First-principles data

compound & symmetry & functional & formation energy [eV/atom] \\
\hline
As1 O47 Zr24 & P1, #1 & PBEsol & -3.41 \\
GdCuHg22Cd8S32 & P-42m & r2SCAN+rVV10 & -0.41 \\
Cd2 Mg1 Se2 Te1 & Cmc2$_{1}$, #36 & r2SCAN+rVV10 & -0.86 \\
Pd2GaAlGe4Ir4Te6 & P21 & r2SCAN+rVV10 & -0.46 \\